Task: estimate the r²SCAN result for SrCa2SiCl2 (#71) (remark: doubtful: it includes the strain energy of another functional's geometry).
Answer: E_f -1.60 eV per atom

Q: What does vdW-DF-cx give for Zr2VSi2 (#127) (remark: doubtful: it includes the strain energy of another functional's geometry)?
A: The E_f is -0.81 eV per atom.